First-principles data

Formula; Space group; System; Functional; Remark; Result
B2 NiZr; -; -; LAK; -; "electronic DOS in a window of about ±0.2 eV centered on the Fermi energy 1.032 states/eV per atom; Fermi velocity averaged over the Fermi surface 4.506 10⁵ m/s"
L12 TiPd3; Pm-3m; -; DFT (PBEsol); doubtful; electronic DOS in a window of about ±0.2 eV centered on the Fermi energy 0.326 states/eV per atom
Sn3PtS7Se; R3m; ε = +1% along [0001], all other strain components zero; DFT (PBEsol); doubtful; ε_s 13.7
BaSrFeBiO6; F-43m; -; DFT (PBEsol); not the ground state; magnetization M 0.29 Bohr magnetons per atom